DFT results

At the r2SCAN level, the rubidium calcium magnesium fluoride Rb<sub>3</sub>CaMg<sub>2</sub>F<sub>9</sub> (P-3m1) shows an electron effective mass m* of 0.49 m_e. According to r2SCAN, Sr2YInS5 (Cmc21) has an electron effective mass m* of 0.41 m_e. According to r²SCAN+rVV10, the yttrium aluminum selenide YAlSe<sub>3</sub> (Pm) has an electron effective mass m* of 0.71 m_e. At the r²SCAN+rVV10 level, Ba6RhN2Cl3 (C2/m) shows an electron effective mass m* of 1.90 m_e.